Relaxed structures from a DFT study of the reaction Hf-N + H2 → Hf-H + H-N of one molecule with one Hf-N bond in amorphous Hf2Si2O5N2

They can include metastable forms, forms that only their symmetry keeps from distorting, and reference structures, such as a clean host or a free molecule. Many lattices were held, and may come from another functional. Learned potentials proposed many of the starting structures, and made any amorphous part.

A cell of the film with the gas or its products, at a minimum along the reaction's path (2 H, 20 Hf, 20 N, 50 O and 20 Si atoms), relaxed in r2SCAN+rVV10:
112
Lattice="11.4538 0.45 -0.1206 0.4542 11.0337 -0.2322 -0.1188 -0.2239 11.1051" pbc="T T T"
O 4.297 9.95 -0.241
N 7.419 10.057 -0.173
Si 10.376 0.818 -0.051
N 7.701 6.621 -0.038
N 4.54 7.029 0.143
Si 7.622 4.931 0.44
Hf 3.062 8.402 0.612
Hf 2.262 0.958 0.837
O 9.474 1.891 0.791
Hf 10.813 3.943 0.798
Si 6.12 6.863 0.766
O 0.642 8.632 0.97
O 0.224 0.224 1.053
O 4.182 1.379 1.266
O 2.938 4.326 1.301
O 8.806 4.336 1.389
N 6.255 5.255 1.421
O 11.544 5.585 1.375
Si 7.302 9.498 1.424
O 6.498 8.126 1.73
Hf 11.206 7.471 1.8
N 2.749 10.265 1.815
O 6.216 10.666 1.832
O 6.644 2.603 2.098
O 8.736 9.515 2.12
O 1.762 2.238 2.562
Hf 8.595 2.328 2.631
Hf 0.731 10.001 2.554
Si 2.784 3.583 2.709
O 1.611 7.065 2.715
O 10.523 3.532 2.93
O 4.106 8.422 2.969
Hf 5.472 1.249 3.162
O 4.282 3.111 3.231
Hf 6.022 4.33 3.196
O 10.931 9.111 3.243
Si 3.547 9.971 3.259
N 10.432 0.878 3.563
O 7.594 0.842 3.663
O 10.803 6.513 3.787
O 5.007 5.923 3.851
Hf 9.327 10.271 3.904
N 7.993 3.856 4.043
N 2.098 4.418 4.046
Hf 0.231 1.931 4.165
N 4.072 0.104 4.256
Si 4.47 7.389 4.259
Hf 9.736 4.9 4.369
N 2.139 9.98 4.355
Hf 1.361 6.334 4.486
O 8.104 8.945 4.708
O 5.93 2.667 5.114
O 5.606 8.169 5.057
N 3.041 7.391 5.174
N 10.642 3.425 5.544
O 1.957 2.218 5.571
Si 2.409 3.838 5.597
Si 2.277 8.818 5.682
Si 6.935 8.69 5.774
Hf 2.961 0.398 5.904
O 0.78 8.067 5.945
O 10.209 10.178 5.93
H -0.031 0.156 6.087
Hf 7.878 3.099 6.121
O 8.641 5.333 6.06
O 3.878 3.921 6.254
O 1.597 5.019 6.435
O 8.026 1.162 6.496
Si 5.046 2.855 6.487
O 6.548 10.086 6.466
H 0.269 0.64 6.593
O 9.968 7.518 6.647
Si 10.858 8.858 6.68
O 7.369 7.532 6.844
O 4.402 1.403 6.908
N 2.918 9.82 6.887
Si 8.673 6.61 7.103
Si 10.788 3.54 7.248
N 6.264 3.111 7.634
Hf 9.518 0.532 7.836
N 9.238 3.103 7.845
O 11.138 5.018 7.768
Hf 6.26 0.555 7.906
O 0.556 2.186 8.034
Si 1.128 5.276 8.052
O 11.055 9.566 8.137
O 0.791 6.805 8.377
N 8.726 5.885 8.636
N 8.432 10.985 8.655
O 5.352 10.531 8.79
Hf 3.385 10.002 8.907
O 2.174 4.624 9.048
Si 8.84 4.207 9.114
O 8.71 8.359 9.233
Si 5.998 3.251 9.388
N 10.708 1.09 9.514
Si 0.709 1.515 9.548
N 2.175 0.691 9.78
O 5.81 1.659 9.8
O 4.729 4.098 9.846
O 2.038 8.913 9.938
Si 8.576 9.842 9.877
Si 8.787 6.924 10.01
Hf 0.306 7.91 9.974
N 7.455 3.806 10.062
O 10.053 4.267 10.171
Hf 3.223 5.116 10.736
O 10.035 10.122 10.656
O 10.228 7.186 10.836
O 1.789 6.615 10.921
Hf 5.211 0.059 11.028
O 0.803 2.349 11.002

A cell of the film after the reaction (2 H, 20 Hf, 20 N, 50 O and 20 Si atoms), relaxed in r2SCAN+rVV10:
112
Lattice="11.4538 0.45 -0.1206 0.4542 11.0337 -0.2322 -0.1188 -0.2239 11.1051" pbc="T T T"
N 7.413 10.083 -0.157
Hf 5.309 0.276 -0.053
O 0.911 2.572 -0.054
Si 10.363 0.806 0.012
N 7.705 6.602 -0.033
N 4.555 7.014 0.129
Si 7.628 4.913 0.447
Hf 3.087 8.393 0.599
Si 6.124 6.839 0.764
Hf 2.241 0.984 0.901
O 9.44 1.849 0.864
Hf 10.811 3.937 0.862
O 0.592 8.635 0.963
O 0.192 0.238 1.162
O 4.169 1.36 1.308
O 2.956 4.344 1.284
O 8.8 4.329 1.423
N 6.258 5.234 1.425
O 11.549 5.591 1.406
Si 7.276 9.485 1.42
O 6.485 8.109 1.717
Hf 11.146 7.474 1.79
N 2.775 10.239 1.814
O 6.202 10.645 1.876
O 6.638 2.58 2.143
O 8.721 9.437 2.107
O 1.784 2.31 2.599
Hf 0.783 9.918 2.572
Hf 8.561 2.305 2.685
Si 2.814 3.65 2.713
O 1.565 7.167 2.709
O 10.512 3.471 2.968
O 4.165 8.412 2.999
Hf 5.421 1.235 3.214
O 4.296 3.146 3.239
Hf 6.038 4.329 3.214
O 10.895 9.102 3.267
Si 3.567 9.949 3.279
O 7.605 0.775 3.675
N 10.502 0.852 3.683
O 10.765 6.511 3.772
O 5.07 5.938 3.885
Hf 9.238 10.155 3.911
N 2.17 4.549 4.025
N 7.984 3.821 4.092
N 3.97 0.169 4.285
Hf 0.385 2.031 4.292
Si 4.481 7.383 4.299
N 2.163 9.851 4.327
Hf 9.735 4.881 4.369
Hf 1.323 6.397 4.469
H 10.607 0.534 4.67
O 8.078 8.809 4.702
O 5.913 2.584 5.134
N 3.046 7.353 5.2
O 5.559 8.185 5.16
O 2.095 2.444 5.559
N 10.723 3.504 5.569
Si 2.541 4.021 5.59
H 0.687 0.691 5.737
Si 2.295 8.788 5.707
Si 6.929 8.654 5.822
Hf 2.71 0.448 5.904
O 10.218 10.189 5.916
O 0.779 8.056 5.958
O 8.652 5.33 6.069
Hf 7.858 3.093 6.165
O 4.007 4.048 6.262
O 1.644 5.121 6.434
O 8.095 1.177 6.482
Si 5.007 2.807 6.495
O 6.651 10.096 6.46
O 9.965 7.535 6.66
Si 10.863 8.872 6.685
O 4.295 1.393 6.912
O 7.368 7.51 6.896
N 2.855 9.829 6.918
Si 8.69 6.598 7.118
Si 10.839 3.535 7.274
N 6.245 3.021 7.653
O 11.2 5.005 7.808
Hf 9.537 0.545 7.863
Hf 6.226 0.556 7.918
N 9.273 3.106 7.855
Si 1.163 5.314 8.046
O 0.565 2.136 8.065
O 11.045 9.586 8.142
O 0.786 6.829 8.389
N 8.761 5.874 8.651
N 8.429 11.002 8.656
O 5.343 10.534 8.788
Hf 3.372 10.015 8.917
O 2.23 4.66 9.015
Si 8.87 4.195 9.136
O 8.692 8.363 9.256
Si 6.007 3.222 9.406
N 10.704 1.084 9.582
Si 0.706 1.504 9.595
O 5.81 1.641 9.846
N 2.177 0.69 9.858
O 4.749 4.085 9.856
Si 8.565 9.857 9.882
Si 8.785 6.921 10.016
Hf 0.301 7.924 9.983
O 2.026 8.934 9.96
N 7.47 3.788 10.064
O 10.057 4.245 10.219
Hf 3.242 5.121 10.718
O 10.022 10.116 10.674
O 10.224 7.179 10.842
O 4.218 9.663 10.844
O 1.8 6.624 10.918

A cell of the film with the gas or its products, at a minimum along the reaction's path (2 H, 20 Hf, 20 N, 50 O and 20 Si atoms), relaxed in r2SCAN+rVV10:
112
Lattice="10.8604 -0.0117 -0.0561 -0.0153 11.3344 -0.1012 -0.0542 -0.1021 10.9051" pbc="T T T"
Hf 2.642 7.018 -0.055
Hf 5.578 2.899 0.107
O 7.513 9.79 0.122
Si 5.982 10.601 0.106
O 3.463 3.339 0.232
N 9.422 4.856 0.204
O 7.527 6.97 0.513
Hf 9.447 10.976 0.464
O 1.03 5.941 0.658
Hf 10.507 3.216 0.868
Si 0.055 7.244 0.987
Hf 5.572 6.013 1.079
Si 8.594 5.847 1.231
O 1.237 8.302 1.447
O 10.034 1.239 1.503
O 7.119 2.614 1.53
O 1.388 2.511 1.748
N 5.725 10.432 1.769
O 4.398 1.358 1.868
O 3.62 6.542 1.863
N 5.094 4.165 2.023
N 9.697 6.895 2.067
O 9.161 9.856 2.1
O 7.496 5.14 2.24
Hf 7.224 9.19 2.236
Hf 3.269 3.005 2.267
Si 4.475 11.257 2.544
Si 6.62 3.724 2.578
O 3.197 10.268 2.564
O 10.195 3.681 2.812
O 6.223 7.45 2.833
O 0.607 10.746 3.145
Hf 1.767 9.08 3.24
Hf 0.607 1.384 3.327
O 2.678 4.541 3.405
Si 3.155 6.055 3.384
Si 9.826 7.219 3.743
O 2.639 1.558 3.857
O 1.982 7.065 3.876
O 7.318 10.316 3.879
O 8.318 7.941 4.062
Hf 9.522 10.232 4.126
O 6.581 3.504 4.183
O 4.796 0.276 4.285
Si 10.299 4.214 4.341
Si 6.851 7.229 4.345
N 10.787 8.509 4.296
N 9.906 0.924 4.508
O 4.37 6.363 4.458
N 10.288 5.867 4.629
O 0.758 3.294 4.903
O 7.295 5.826 4.926
O 3.465 8.846 5.049
Si 3.542 1.091 5.245
N 9.02 3.551 5.262
Si 7.461 4.271 5.34
O 5.968 8.097 5.42
O 7.421 1.421 5.547
Si 8.983 1.853 5.514
Si 4.399 7.553 5.591
Hf 6.463 11.09 5.674
O 2.509 11.227 5.7
O 3.29 2.718 5.888
Hf 0.852 6.965 5.868
O 8.538 10.226 5.948
Si 1.854 3.591 6.123
N 2.051 5.273 6.275
Si 2.798 9.725 6.372
O 4.837 1.071 6.469
N 1.481 8.735 6.777
N 6.92 4.083 6.912
O 9.587 1.507 7.095
N 4.011 7.021 7.138
Hf 5.252 2.899 7.36
N 4.091 9.878 7.44
N 1.26 2.939 7.594
Si 3.06 5.709 7.594
O -0.008 6.73 7.769
Hf 8.934 10.757 7.755
N 6.902 0.045 7.877
O 3.98 4.355 7.89
Si 10.604 2.454 8.039
O 0.221 10.665 8.084
Si 7.875 4.089 8.339
O 9.578 3.728 8.353
O 9.183 8.952 8.502
O 6.529 8.075 8.562
Hf 0.47 8.562 8.606
O 8.238 5.653 8.792
Hf 4.615 8.29 8.794
Hf 4.33 0.04 8.912
O 4.342 2.197 9.006
N 7.007 2.757 9.061
Si 7.154 1.054 9.232
N 2.238 5.604 9.164
Hf 2.574 3.476 9.346
O 2.405 0.454 9.44
O -0.02 1.531 9.438
Si 0.85 0.145 9.462
Hf 10.698 5.424 9.502
Hf 8.095 7.516 9.509
O 2.253 8.378 9.579
O 8.61 0.414 9.778
N 4.707 9.863 10.083
O 0.76 3.691 10.246
N 10.249 7.405 10.271
N 6.024 0.732 10.443
O 5.907 4.687 10.511
O 4.552 6.987 10.482
H 8.959 2.213 10.627
O 0.273 10.511 10.565
H 8.691 2.928 10.707

A cell of the film after the reaction (2 H, 20 Hf, 20 N, 50 O and 20 Si atoms), relaxed in r2SCAN+rVV10:
112
Lattice="10.8604 -0.0117 -0.0561 -0.0153 11.3344 -0.1012 -0.0542 -0.1021 10.9051" pbc="T T T"
Hf 2.612 6.962 -0.048
O 7.503 9.721 0.032
H 9.13 2.118 0.135
Hf 5.61 2.861 0.081
Si 6.005 10.551 0.061
O 3.497 3.335 0.212
N 9.282 4.782 0.189
O 7.515 6.969 0.521
Hf 9.309 0.104 0.641
O 0.939 5.905 0.617
Si 0.03 7.262 0.938
Hf 10.531 3.136 0.958
Hf 5.564 6.003 1.077
Si 8.556 5.873 1.268
O 1.252 8.261 1.403
O 7.115 2.575 1.547
N 5.799 10.433 1.735
O 4.431 1.327 1.82
O 1.435 2.512 1.812
O 10.189 1.304 1.902
O 3.602 6.51 1.861
N 5.106 4.159 2.01
N 9.699 6.887 2.04
O 9.149 10.047 2.04
Hf 7.295 9.18 2.167
Hf 3.32 2.986 2.26
O 7.484 5.13 2.254
O 3.26 10.219 2.516
Si 4.529 11.227 2.509
Si 6.617 3.704 2.576
O 10.169 3.912 2.763
O 6.228 7.448 2.808
Hf 1.817 9.044 3.2
O 0.718 10.709 3.236
O 2.728 4.505 3.431
Si 3.179 6.021 3.394
Hf 0.737 1.335 3.455
Si 9.831 7.213 3.73
O 7.351 10.278 3.835
O 2.788 1.586 3.857
O 2 7.03 3.876
O 8.325 7.921 4.023
Hf 9.571 10.241 4.082
O 6.57 3.493 4.177
N 10.809 8.494 4.224
O 4.843 0.214 4.253
Si 10.303 4.241 4.331
Si 6.848 7.228 4.322
O 4.391 6.365 4.456
N 10.026 0.892 4.609
N 10.28 5.887 4.659
O 0.773 3.3 4.866
O 7.291 5.821 4.914
O 3.457 8.844 5.064
Si 3.616 1.075 5.24
N 9.034 3.542 5.238
Si 7.465 4.261 5.319
O 7.473 1.407 5.448
O 5.971 8.094 5.412
Si 9.027 1.84 5.515
Si 4.402 7.553 5.594
Hf 6.522 11.081 5.595
O 2.533 11.245 5.678
Hf 0.889 6.948 5.816
O 3.291 2.697 5.941
O 8.573 10.211 5.883
Si 1.852 3.576 6.119
N 2.075 5.252 6.253
O 4.898 1.077 6.405
Si 2.753 9.735 6.366
N 1.411 8.759 6.729
N 6.906 4.052 6.882
O 9.558 1.503 7.115
N 3.971 7.023 7.133
Hf 5.223 2.884 7.346
N 3.975 9.887 7.507
N 1.223 2.952 7.584
Si 3.05 5.686 7.592
O 0.043 6.646 7.735
Hf 8.94 10.681 7.72
N 6.92 0.01 7.783
O 3.979 4.351 7.929
Si 10.576 2.446 8.043
Si 7.848 4.081 8.306
O 9.164 8.814 8.336
O 0.202 10.586 8.265
O 9.557 3.736 8.361
O 6.46 8.06 8.558
Hf 0.45 8.494 8.558
O 8.18 5.643 8.791
Hf 4.549 8.281 8.81
Hf 4.232 0.015 8.991
O 4.313 2.154 8.983
N 7.001 2.739 9.05
Si 7.155 1.019 9.141
N 2.198 5.57 9.156
O -0.03 1.544 9.424
Hf 2.541 3.439 9.355
Hf 10.73 5.402 9.439
Hf 8.052 7.543 9.484
Si 0.782 0.149 9.607
O 8.598 0.347 9.626
O 2.347 0.445 9.588
O 2.212 8.327 9.585
N 4.657 9.83 10.126
N 10.212 7.359 10.224
O 0.741 3.672 10.27
N 6.051 0.687 10.389
O 5.993 4.659 10.54
O 4.514 6.918 10.46
H 8.442 4.147 10.702
O 0.119 10.749 10.805

A cell of the film with the gas or its products, at a minimum along the reaction's path (2 H, 20 Hf, 20 N, 50 O and 20 Si atoms), relaxed in r2SCAN+rVV10:
112
Lattice="11.173 -0.1768 -0.0694 -0.1798 10.9036 -0.0753 -0.0705 -0.0753 11.4822" pbc="T T T"
Si 7.155 10.191 -0.096
O 7.734 0.856 0.128
O 3.377 8.664 0.274
O 4.878 5.012 0.426
O 9.632 6.145 0.469
N 5.79 7.526 0.583
Hf 9.811 8.301 0.718
O 0.688 4.608 0.884
O 4.183 0.237 0.988
N 6.615 3.276 1.032
Hf 3.843 6.694 1.09
O 10.32 10.195 1.074
Si 7.487 1.901 1.387
O 6.919 9.84 1.54
O 1.358 1.444 1.646
Si 6.716 8.201 1.799
O 8.978 2.159 2.014
O 8.273 7.71 2.045
O 3.242 4.9 2.113
O 0.009 7.629 2.091
Si 0.383 0.225 2.153
Hf 1.861 3.452 2.248
Hf 10.534 5.46 2.261
Hf 5.062 3.922 2.432
O 3.633 2.395 2.472
O 6.599 1.295 2.625
Hf 3.216 0.435 2.721
H 1.786 5.81 2.73
O 5.85 5.703 2.885
N 3.215 7.568 2.9
N 1.268 10.107 2.897
O 8.805 5.197 3.079
N 11.047 3.58 3.16
Si 9.974 2.293 3.257
H 1.312 5.796 3.339
O 10.775 0.802 3.375
N 6.21 8.262 3.442
Hf 1.328 8.065 3.639
Si 4.497 8.251 3.738
N 4.335 10.012 3.651
Hf 6.395 10.626 3.677
Hf 7.433 6.392 3.824
O 2.196 3.679 4.284
O 5.392 3.61 4.395
O 8.312 -0.088 4.623
N 0.113 6.454 4.71
O 10.715 8.811 4.664
N 2.675 0.883 4.844
O 9.362 2.363 4.775
Hf 0.594 10.766 4.982
Si 2.322 2.438 5.342
O 8.718 7.113 5.321
O 4.307 7.902 5.344
Hf 0.09 4.318 5.355
O 1.962 9.249 5.376
O 5.729 0.746 5.533
Si 10.301 7.458 5.483
Si 9.031 0.942 5.643
Hf 3.781 10.16 5.642
Si 5.66 4.405 5.743
N 6.76 5.724 5.775
O 0.793 2.471 5.912
N 10.4 0.238 6.315
O 4.33 5.347 6.319
O 3.267 2.952 6.552
O 1.702 5.107 6.607
O 7.992 1.506 6.736
Si 6.363 1.573 6.829
O 5.459 9.353 6.802
N 5.902 3.248 6.992
Si 3.137 4.48 7.022
N 10.128 4.691 6.96
Hf 5.521 7.286 6.96
Hf 8.398 5.957 7.2
N 10.273 7.449 7.249
O 3.563 0.025 7.563
Hf 0.572 6.194 7.916
Si 10.735 0.375 7.959
O 7.509 7.805 7.951
O 1.131 0.143 8.319
O 6.055 0.856 8.251
O 7.95 4.049 8.371
Si 6.311 4.059 8.45
O 6.129 5.716 8.395
O 1.875 7.553 8.516
O 10.594 1.82 8.628
O 3.299 4.536 8.613
Hf 4.965 10.074 8.592
O 9.604 10.261 8.692
Si 2.62 0.434 8.845
Hf 9.959 3.594 8.81
O 4.909 7.903 8.835
Hf 9.332 8.383 8.919
O 3.078 1.924 9.254
O 8.978 6.244 9.41
N 0.413 4.961 9.537
Si 3.627 3.376 9.725
N 5.402 3.488 9.822
N 3.011 10.167 9.86
Hf 6.397 7.435 10.162
Hf 1.79 8.199 10.324
O 10.895 8.184 10.427
N 5.614 9.833 10.577
O 9.205 3.782 10.678
Si 8.792 5.313 10.759
N 8.062 8.77 10.777
O 2.579 3.73 10.936
Si 1.4 4.949 10.938
O 7.138 5.399 10.888
N 2.177 6.424 11.234
Si 6.046 4.166 11.27
Si 4.013 9.973 11.256

A cell of the film with the gas or its products, at a minimum along the reaction's path (2 H, 20 Hf, 20 N, 50 O and 20 Si atoms), relaxed in r2SCAN+rVV10:
112
Lattice="11.173 -0.1768 -0.0694 -0.1798 10.9036 -0.0753 -0.0705 -0.0753 11.4822" pbc="T T T"
O 7.717 0.877 0.088
O 3.379 8.653 0.223
O 4.842 5.009 0.446
O 9.627 6.129 0.459
N 5.791 7.526 0.584
Hf 9.858 8.259 0.682
O 4.177 0.232 0.948
O 0.68 4.66 0.92
N 6.588 3.293 1.037
O 10.358 10.16 1.035
Hf 3.809 6.701 1.084
Si 7.458 1.909 1.36
O 6.968 9.848 1.505
O 1.362 1.431 1.628
Si 6.758 8.21 1.765
O 8.948 2.134 2.004
O 0.081 7.601 2.04
O 8.309 7.705 2.016
Si 0.396 0.204 2.131
Hf 1.844 3.469 2.227
O 3.163 4.952 2.16
Hf 10.481 5.457 2.339
O 3.62 2.412 2.437
Hf 5.014 3.95 2.432
O 6.567 1.286 2.584
Hf 3.225 0.444 2.687
O 5.762 5.742 2.903
N 3.236 7.636 2.854
N 1.283 10.104 2.896
O 8.704 5.145 3.025
N 11.031 3.555 3.121
Si 9.97 2.26 3.221
O 10.766 0.773 3.342
N 6.251 8.286 3.404
Hf 1.361 8.054 3.615
N 4.367 10.035 3.618
Hf 6.42 10.63 3.641
Si 4.54 8.282 3.687
Hf 7.388 6.377 3.804
O 2.163 3.679 4.281
O 5.355 3.61 4.389
N 0.01 6.335 4.503
O 8.331 -0.056 4.585
O 10.783 8.748 4.672
N 2.718 0.886 4.802
O 9.413 2.368 4.766
Hf 0.629 10.767 4.969
H 2.076 6.571 5.124
H 2.721 6.963 5.14
Si 2.338 2.424 5.313
Hf 0.062 4.226 5.322
O 8.713 7.068 5.271
O 4.391 7.92 5.297
Si 10.303 7.372 5.407
O 2.007 9.286 5.374
O 5.756 0.753 5.519
Si 9.051 0.943 5.631
Hf 3.822 10.188 5.614
Si 5.629 4.4 5.74
N 6.741 5.707 5.758
O 0.799 2.372 5.856
N 10.395 0.197 6.296
O 4.298 5.342 6.322
O 3.251 2.938 6.547
O 1.647 5.036 6.606
O 8.012 1.535 6.711
Si 6.381 1.581 6.817
O 5.483 9.364 6.794
N 10.115 4.626 6.946
N 5.881 3.245 6.987
Si 3.11 4.462 7.021
Hf 5.554 7.296 6.954
Hf 8.393 5.907 7.169
N 10.281 7.365 7.186
O 3.598 0.065 7.535
Si 10.745 0.342 7.934
Hf 0.545 6.121 7.938
O 7.527 7.776 7.881
O 6.096 0.863 8.244
O 1.153 0.136 8.269
O 7.925 4.025 8.365
Si 6.284 4.057 8.448
O 6.119 5.712 8.38
O 1.87 7.496 8.461
O 10.579 1.779 8.615
O 3.251 4.527 8.614
Hf 4.984 10.089 8.572
O 9.641 10.207 8.67
Si 2.634 0.437 8.811
Hf 9.921 3.545 8.815
O 4.923 7.915 8.819
Hf 9.342 8.332 8.868
O 3.058 1.924 9.259
O 8.968 6.215 9.392
N 0.37 4.91 9.563
Si 3.594 3.378 9.736
N 5.368 3.505 9.825
N 3.028 10.159 9.814
Hf 6.394 7.451 10.171
Hf 1.807 8.18 10.26
O 10.911 8.14 10.367
N 5.628 9.822 10.56
O 9.16 3.756 10.676
N 8.075 8.765 10.736
Si 8.777 5.298 10.758
O 7.118 5.402 10.882
O 2.549 3.723 10.957
Si 1.37 4.951 10.955
N 2.176 6.419 11.187
Si 4.017 9.965 11.222
Si 6.019 4.18 11.274
Si 7.108 10.124 11.351

A cell of the film after the reaction (2 H, 20 Hf, 20 N, 50 O and 20 Si atoms), relaxed in r2SCAN+rVV10:
112
Lattice="11.173 -0.1768 -0.0694 -0.1798 10.9036 -0.0753 -0.0705 -0.0753 11.4822" pbc="T T T"
Si 7.088 10.173 -0.084
O 7.709 0.824 0.139
O 4.866 4.971 0.397
O 9.625 6.172 0.392
O 3.306 8.659 0.358
N 5.737 7.5 0.561
Hf 9.739 8.327 0.72
O 0.697 4.533 0.774
O 4.163 0.237 1.005
N 6.621 3.25 1.029
Hf 3.821 6.635 1.004
O 10.296 10.21 1.058
Si 7.503 1.882 1.389
O 6.847 9.809 1.547
O 1.369 1.442 1.681
Si 6.655 8.162 1.796
O 9.005 2.169 1.967
O 8.208 7.668 2.017
Si 0.38 0.206 2.145
Hf 10.605 5.409 2.075
O 11.006 7.472 2.088
O 3.292 4.93 2.165
Hf 1.873 3.511 2.269
Hf 5.098 3.898 2.442
O 3.623 2.41 2.48
O 6.636 1.287 2.649
Hf 3.168 0.446 2.719
O 5.962 5.651 2.866
H 1.194 5.916 2.921
N 1.255 10.06 2.877
N 3.251 7.404 2.999
N 11.058 3.56 3.142
Si 9.973 2.28 3.244
O 8.982 5.269 3.178
O 10.761 0.78 3.362
H 3.263 6.449 3.403
N 6.199 8.238 3.457
N 4.275 9.965 3.64
Hf 1.177 7.927 3.67
Hf 6.363 10.613 3.689
Hf 7.515 6.388 3.822
Si 4.523 8.255 3.796
O 2.211 3.712 4.304
O 5.424 3.591 4.395
O 10.646 8.828 4.608
O 8.093 10.721 4.574
O 9.27 2.295 4.714
N 2.627 0.892 4.844
Hf 0.573 10.736 4.943
N 0.269 6.613 5.085
Hf 0.155 4.433 5.286
Si 2.276 2.451 5.356
O 8.728 7.153 5.353
O 4.274 7.856 5.365
O 1.918 9.242 5.39
O 5.692 0.728 5.518
Si 9.006 0.9 5.616
Si 10.283 7.569 5.59
Si 5.7 4.392 5.739
Hf 3.709 10.156 5.65
N 6.783 5.723 5.777
O 0.751 2.567 5.917
N 10.405 0.239 6.291
O 4.356 5.314 6.299
O 3.272 2.906 6.552
O 1.76 5.082 6.619
O 7.97 1.445 6.728
Si 6.344 1.542 6.82
O 5.392 9.338 6.803
N 10.119 4.734 6.907
N 5.918 3.229 6.987
Si 3.177 4.438 7.019
Hf 5.514 7.27 6.971
Hf 8.41 5.98 7.2
N 10.219 7.542 7.322
O 3.494 -0.026 7.585
Hf 0.584 6.274 7.788
Si 10.702 0.388 7.944
O 7.443 7.835 7.966
O 6.004 0.823 8.233
O 1.075 0.119 8.378
Si 6.327 4.043 8.443
O 7.964 4.067 8.351
O 6.104 5.7 8.414
O 1.848 7.613 8.507
O 10.601 1.847 8.583
O 3.37 4.497 8.602
Hf 4.913 10.048 8.6
Hf 10 3.632 8.737
O 9.52 10.319 8.675
O 4.872 7.875 8.845
Si 2.571 0.4 8.875
Hf 9.27 8.444 8.952
O 3.092 1.876 9.262
N 0.448 5.005 9.43
O 8.899 6.287 9.387
Si 3.663 3.329 9.706
N 5.436 3.433 9.813
N 2.953 10.132 9.898
Hf 6.38 7.39 10.132
Hf 1.735 8.208 10.326
O 10.85 8.219 10.443
O 9.244 3.807 10.619
N 5.551 9.826 10.589
Si 8.774 5.317 10.704
Si 1.413 4.92 10.839
N 8.002 8.768 10.789
O 2.601 3.718 10.891
O 7.126 5.372 10.892
N 2.167 6.403 11.182
Si 6.051 4.126 11.26
Si 3.963 9.952 11.29

A cell of the film with the gas or its products, at a minimum along the reaction's path (2 H, 20 Hf, 20 N, 50 O and 20 Si atoms), relaxed in r2SCAN+rVV10:
112
Lattice="10.8604 -0.0117 -0.0561 -0.0153 11.3344 -0.1012 -0.0542 -0.1021 10.9051" pbc="T T T"
Hf 2.652 6.988 -0.019
Hf 5.607 2.874 0.168
O 7.516 9.752 0.165
Si 5.985 10.565 0.158
O 3.483 3.319 0.276
N 9.405 4.745 0.254
O 7.54 6.906 0.547
Hf 9.433 10.935 0.488
O 1.017 5.924 0.679
Hf 10.513 3.127 0.871
Si 0.055 7.231 1.029
Hf 5.579 5.987 1.129
Si 8.603 5.779 1.272
O 9.973 1.223 1.502
O 1.241 8.277 1.494
O 7.13 2.586 1.602
O 1.404 2.427 1.754
N 5.727 10.397 1.821
O 4.413 1.336 1.924
O 3.618 6.515 1.902
N 5.101 4.142 2.075
N 9.696 6.858 2.094
O 9.156 9.839 2.15
Hf 3.273 2.978 2.299
O 7.515 5.102 2.315
Hf 7.228 9.162 2.296
Si 6.619 3.696 2.647
O 3.201 10.251 2.609
Si 4.484 11.233 2.595
O 10.273 3.612 2.824
O 6.235 7.41 2.877
O 0.607 10.724 3.169
Hf 1.774 9.06 3.284
Hf 0.623 1.361 3.369
O 2.662 4.516 3.427
Si 3.152 6.028 3.423
Si 9.836 7.188 3.766
O 2.643 1.536 3.903
O 1.99 7.047 3.923
O 7.32 10.281 3.941
O 8.326 7.9 4.103
Hf 9.525 10.206 4.176
O 4.803 0.251 4.335
O 6.536 3.487 4.259
Si 10.319 4.179 4.344
N 10.79 8.481 4.336
Si 6.861 7.188 4.391
O 4.37 6.332 4.495
N 9.927 0.888 4.557
N 10.317 5.835 4.625
O 0.76 3.263 4.962
O 7.295 5.795 5.008
O 3.473 8.826 5.084
N 9.007 3.507 5.223
Si 3.553 1.075 5.294
Si 7.462 4.232 5.396
O 5.973 8.068 5.452
O 7.44 1.382 5.593
Si 8.998 1.825 5.551
Si 4.403 7.528 5.622
Hf 6.464 11.063 5.736
O 2.526 11.21 5.75
O 3.287 2.689 5.941
Hf 0.857 6.96 5.918
O 8.548 10.195 6.009
Si 1.859 3.558 6.178
N 2.066 5.247 6.319
Si 2.82 9.708 6.413
O 4.855 1.061 6.511
H 10.072 4.835 6.718
N 1.494 8.733 6.821
H 10.766 4.716 6.931
N 6.987 4.02 6.992
O 9.606 1.491 7.143
N 4.016 7.002 7.171
Hf 5.282 2.87 7.429
N 4.129 9.855 7.468
Si 3.079 5.683 7.63
N 1.261 2.908 7.66
O 0.011 6.789 7.837
Hf 8.935 10.758 7.809
N 6.907 0.046 7.942
O 4.011 4.336 7.929
Si 10.615 2.401 8.132
O 0.225 10.68 8.136
Si 7.892 4.038 8.457
O 9.549 3.592 8.56
O 6.546 8.02 8.587
O 9.184 8.975 8.604
Hf 0.485 8.574 8.668
O 8.31 5.616 8.846
Hf 4.637 8.256 8.829
Hf 4.353 0.009 8.958
O 4.34 2.162 9.05
N 6.982 2.74 9.168
N 2.258 5.582 9.199
Si 7.164 1.044 9.312
Hf 2.595 3.463 9.392
Si 0.871 0.113 9.535
O 2.428 0.392 9.503
O 0.013 1.511 9.555
Hf 10.684 5.392 9.575
Hf 8.109 7.493 9.564
O 2.267 8.356 9.628
O 8.632 0.45 9.836
N 4.725 9.824 10.121
O 0.795 3.682 10.306
N 10.235 7.379 10.323
N 6.027 0.698 10.509
O 4.564 6.963 10.526
O 5.915 4.668 10.559
O 0.278 10.462 10.616
